Compound; System; Method; Remark; Result
(2×1) Si(001) with H termination everywhere else; "band of the Si-Ge stretch of GeH3 bonded to Si (mixed with the motion of the slab's own bonds; 2 modes per cell) at the reacting site after the step Ge2H6(g) → GeH3* + GeH3* (at the two atoms of one dimer (bare Si and bare Si)), cell area 2.4 nm²"; DFT (PBEsol); "not checked against measurements; the product may have lower forms; less sure, as it couples to atoms that were held"; infrared intensity I⊥ (per cell, field perpendicular to the surface plane) 0.0 km/mol
amorphous SiO2 with 4.1 OH per nm²; band of the O-H stretch of OH bonded to Si (2 modes per cell) at the reacting site before the step O-H* + SiMe3Cl → O-SiMe2Cl* + CH4, 1.5 nm² cell; DFT (PBEsol); "not checked against measurements; one small patch, and a learned potential made the glass; rough, from few k-points"; IR band intensity per simulation cell (sum over both field directions parallel to the surface) 160 km/mol
hydroxylated monoclinic HfO2(-111), with 2.3 terminal OH and 2.3 bridging OH per nm²; "band of the antisymmetric Hf-O stretch of O bonded to four Hf (mixed with the skeletal bend at Hf bonded to two Cl and three O; skeletal bend at Hf bonded to six O; one mode per cell) at the reacting site before the step (O)2HfCl2* + H2O → (O)2HfCl(OH)* + HCl (earlier: HfCl4 binds at O-H and loses Cl as HCl, then the grafted group loses Cl as HCl to another O-H), 1.3 nm² cell"; DFT (PBEsol); "not checked against measurements; less sure, as it couples to atoms that were held; rough, from few k-points"; IR band intensity per simulation cell (sum over both field directions parallel to the surface) 340 km/mol
β-Si3N4(0001) with 6.0 NH2 and 6.0 NH per nm²; band of the umbrella of CH3 bonded to N (4 modes per cell) at the reacting site after the step N-H* + HfCp(NMe2)3 → N-Hf(C5H5)(NMe2)2* + HNMe2, 1.5 nm² cell; DFT (PBEsol); "not checked against measurements; the product may have lower forms; rough, from few k-points"; IR band intensity per simulation cell (sum over both field directions parallel to the surface) 17 km/mol
AlN(10-10) surface with each top-layer Al capped by one NH2 and each top-layer N by one H; "band of the antisymmetric Al-N stretch of NH bonded to three Al (mixed with the skeletal bend at NH bonded to three Al; one mode per cell) at the reacting site after the step N-H* + HfCl4 → N-HfCl3* + HCl, cell area 0.9 nm²"; DFT (PBEsol); "not checked against measurements; the product may have lower forms; less sure, as it couples to atoms that were held"; infrared intensity I⊥ (per cell, field perpendicular to the surface plane) 0.2 km/mol
otherwise H-covered Ge(001)-2×1; band of the antisymmetric deformation of GeH3 bonded to Ge (2 modes per cell) at the reacting site before the step GeH3* → GeH* + H2(g) (at the two atoms of one dimer (Ge-GeH3 and Ge-H)), 2.6 nm² cell; r2SCAN+rVV10; "not checked against measurements; this method's intensities are noisy on Si and Ge, and weak ones by twofold or more"; infrared intensity I⊥ (per cell, field perpendicular to the surface plane) 0.6 km/mol